NiBiNO (P4/nmm), at 12 GPa by r2SCAN+rVV10 → calculated E_gap 0.00 eV